Computed values

formula & system & functional & remark & energy of reaction with all species adsorbed separately [eV] \\
\hline
loss of the cyclic CCHCHCHCH ligand from adsorbed Ru(cyclo-CCHCHCHCH) to the Ru(10-15) surface, leaving Ru* & - & RPBE//rev-vdW-DF2 & this method puts whole depositions too far uphill & 0.13 \\
reaction NH$_{3}$* + Cl* → NH$_{2}$* + HCl* on Mo(110) precovered with 8.9 Cl per nm² & A = 1.12 nm² & optB88-vdW//rev-vdW-DF2 & not checked against measurements; the layer rearranges into a higher form than its reference, and a lower one may exist & 0.61 \\